Calculated properties

trigonal Hf9Mg2CaP3 [P-3m1, trigonal] by MACE-MPA-0 (machine-learned potential) -> lowest optical phonon at the zone centre (negative if imaginary) 18.02 cm⁻¹
rhombohedral IrLa2CaO6 [R-3, rhombohedral] by MACE-MPA-0 (machine-learned potential) -> lowest optical phonon at the zone centre (negative if imaginary) 86.46 cm⁻¹
hexagonal MnGeN2 [P63/mmc, hexagonal] by HISS -> lowest optical phonon at the zone centre (negative if imaginary) 65.61 cm⁻¹
monoclinic Zn8Pd3 [C2/m, monoclinic] by DFT-PBEsol -> lowest optical phonon at the zone centre (negative if imaginary) 66.75 cm⁻¹
tetragonal Mn2WGe [P4/mmm, tetragonal] by rSCAN -> lowest optical phonon at the zone centre (negative if imaginary) 125.3 cm⁻¹
Fe5Hg [Cmmm] by DFT-PBEsol -> lowest optical phonon at the zone centre (negative if imaginary) 75.41 cm⁻¹
Ti2Mn2Co2AlGe [P-4m2] by DFT-r2SCAN (remark: doubtful) -> lowest optical phonon at the zone centre (negative if imaginary) 87.83 cm⁻¹
orthorhombic Sn2PdSr [Pnma, orthorhombic] by PET-OMAD-S (machine-learned potential) -> lowest optical phonon at the zone centre (negative if imaginary) 40.90 cm⁻¹
orthorhombic Ni5Mn [Cmmm, orthorhombic] by PET-OMat-S (machine-learned potential) -> lowest optical phonon at the zone centre (negative if imaginary) 181.7 cm⁻¹
cubic RuLaLi2O6 [Fm-3m, cubic] by DFT-PBEsol -> lowest optical phonon at the zone centre (negative if imaginary) -206.4 cm⁻¹
urea phase IV (CH4N2O), at 1 GPa by r2SCAN+D3(BJ) -> lowest optical phonon at the zone centre (negative if imaginary) 82.35 cm⁻¹
Si [C2/m], +3.6% biaxial strain in the (010) plane by DFT-PBEsol -> lowest optical phonon at the zone centre (negative if imaginary) 89.20 cm⁻¹